With DFT-PBEsol, we obtain for the band of the O-H stretch of weakly hydrogen-bonded OH bonded to Si (the lower in wavenumber of 2 such; 3 modes per cell) at the reacting site before the step O-H* + Si(nPr)(OMe)3 → O-Si(OMe)3* + C3H8 on hydroxylated α-cristobalite SiO2(101) (single silanols, 4.9 OH/nm²) (1.6 nm² cell) a mean length of the stretching bonds of 0.985 Å.